intermetallic Mg3PdAu (space group Cmcm), (110) slab, d_slab = 9.0 Å by DFT-PBEsol -> surface energy 1.15 J/m²
intermetallic Au5CuSn6 (space group P-31m), (11-20) slab, d_slab = 11.2 Å by DFT-PBEsol -> surface energy 0.75 J/m²
Ta5WC6 (space group C2/m), (100) surface, 14.1 Å film by DFT-r2SCAN -> surface energy 3.22 J/m²
ZrTiSi (zirconium titanium silicide) (space group I4/mmm), (001) slab, d_slab = 22.0 Å by DFT (LDA) (remark: doubtful: it includes the strain energy of another functional's geometry) -> surface energy 1.97 J/m²
ZrCuSn (space group P-6m2), (11-20) surface, 6.6 Å film by HISS (remark: doubtful: it includes the strain energy of another functional's geometry) -> surface energy 1.62 J/m²
intermetallic Ca4AuZn (space group P4/mmm), (110) slab, d_slab = 10.3 Å by r2SCAN+D3(BJ)-ATM -> surface energy 0.71 J/m²
Nb4O5 (niobium oxide) (space group P42/nmc), (001) slab, d_slab = 4.8 Å by DFT-HSE06 (remark: doubtful: it includes the strain energy of another functional's geometry) -> surface energy 2.10 J/m²
Hf2WTiO8 (hafnium tungsten titanium oxide) (space group Cmm2), (100) slab, d_slab = 10.0 Å by HISS (remark: doubtful: it includes the strain energy of another functional's geometry) -> surface energy 1.11 J/m²
Mg3ZnO4 (magnesium zinc oxide) (space group P4/nmm), (100) slab, d_slab = 7.5 Å by rVV10 (remark: doubtful: it includes the strain energy of another functional's geometry) -> surface energy 2.22 J/m²
YZrN2 (yttrium zirconium nitride) (space group P4/mmm), (110) slab, d_slab = 4.7 Å by TM (remark: doubtful: it includes the strain energy of another functional's geometry) -> surface energy 1.49 J/m²
intermetallic TiTaCu (space group P4/nmm), (100) slab, d_slab = 6.4 Å by DFT-PBEsol -> surface energy 2.48 J/m²
Sr4Bi2O (strontium bismuth oxide) (space group I4mm), (100) slab, d_slab = 5.0 Å by DFT (LDA) (remark: doubtful: it includes the strain energy of another functional's geometry) -> surface energy 0.74 J/m²
Y2ScZr3N6 (yttrium scandium zirconium nitride) (space group C2/m), (010) slab, d_slab = 4.9 Å by DFT-HSE06 (remark: doubtful: it includes the strain energy of another functional's geometry) -> surface energy 2.65 J/m²
Sc6Zn5Si (scandium zinc silicide) (space group Cmmm), (010) slab, d_slab = 21.0 Å by PET-OMAD-S (machine-learned potential) -> surface energy 1.38 J/m²
Sc2NiAs (scandium nickel arsenide) (space group Amm2), (010) slab, d_slab = 7.3 Å by BEEF-vdW (remark: doubtful: it includes the strain energy of another functional's geometry) -> surface energy 1.58 J/m²
AuAgSb (space group F-43m), (110) surface, 13.6 Å film by DFT-PBEsol -> surface energy 0.61 J/m²
K2CsAsO4 (space group I-42m), (100) slab, d_slab = 6.4 Å by SevenNet-l3i5 (machine-learned potential) -> surface energy 0.22 J/m²
CaCsSbCl6 (space group P312), (11-20) slab, d_slab = 3.5 Å by r2SCAN+SOC (remark: doubtful: it includes the strain energy of another functional's geometry) -> surface energy 0.22 J/m²
thortveitite-type erbium disilicate, (110) slab, d_slab = 5.3 Å by DFT-PBEsol -> surface energy 1.09 J/m²
BaLa2O2 (barium lanthanum oxide) (space group I4/mmm), (101) slab, d_slab = 8.1 Å by DFT-PBEsol -> surface energy 0.56 J/m²
LaNiAu2 (space group Cmcm), (001) surface, 3.7 Å film by PET-OMat-S (machine-learned potential) -> surface energy 1.12 J/m²
intermetallic Ag2GaAl6 (space group C2/m), (100) slab, d_slab = 16.9 Å by r2SCAN-L (remark: doubtful: it includes the strain energy of another functional's geometry) -> surface energy 0.93 J/m²
NaCl-type neptunium arsenide, (001) slab, d_slab = 14.3 Å by optPBE-vdW (remark: doubtful: the cell isn't fully relaxed) -> surface energy 0.96 J/m²
SC16 gallium arsenide, (001) slab, d_slab = 3.5 Å by DFT-PBEsol -> surface energy 0.39 J/m²; vs measured: GaAs (F-43m): surface energy 0.73 J/m² (single crystal, (110) face, indentation bend fracture)